Computed values

r²SCAN+rVV10//rev-vdW-DF2 predicts that solid Zr(C8H13O3)4 (C8H13O3 has SMILES CC([O-])=CC(=O)OC(C)(C)C) (molecular crystal, space group I41/a, Z = 2 in the primitive cell) (remark: the same calculation in rev-vdW-DF2 missed its lab check on differences between like compounds; melting and decomposition are ignored; a very soft mode may overstate the entropy and pressure) has a log10 of the vapor pressure in Pa at 200 °C of -0.8 and a log10 of the vapor pressure in Pa at 250 °C of 1.3.

r²SCAN-D4//rev-vdW-DF2 predicts that solid Os2(C5HF6N2)2(CO)6 (C5HF6N2 has SMILES FC(F)(F)c1cc(C(F)(F)F)[n-]n1) (molecular crystal, space group P-421m, Z = 2 in the primitive cell) (remark: the same calculation in rev-vdW-DF2 missed its lab check on differences between like compounds; melting and decomposition are ignored; this method overstates metal-organics' vapor pressures, on average over tenfold) has a log10 of the vapor pressure in Pa at 75 °C of 0.0, a log10 of the vapor pressure in Pa at 125 °C of 2.3 and a log10 of the vapor pressure in Pa at 175 °C of 4.0.